| Crystal | Case | Functional | Result |
|---|---|---|---|
| wurtzite GaN | fluorine incorporated on the nitrogen sublattice next to a gallium-site vacancy, charge 0, spin 1/2, about C1 symmetry, nucleus: Ga with 4 N at 1.92 to 1.95 Å, 1.92 Å from the atom with the most spin | PBEsol on HSE06 geometries | ⁶⁹Ga quadrupolar coupling constant CQ -11.3 MHz; atomic spin population (Voronoi partitioning) -0.001 electrons |
| monoclinic Ga2O3 | nitrogen interstitial defect, charge +2, spin 1/2, about C1 symmetry, nucleus: Ga with 6 O at 1.90 to 2.05 Å, 2.77 Å from the atom with the most spin | HSE06 | ⁶⁹Ga quadrupolar coupling constant CQ 7.72 MHz; asymmetry of the EFG tensor 0.61; atomic spin population (Voronoi partitioning) 0.014 electrons; site-projected net spin of s character (PAW sphere) 0.007 electrons; atomic p spin population ρp (PAW sphere) 0.009 electrons; d-orbital spin population in the atom's PAW sphere 0.004 electrons |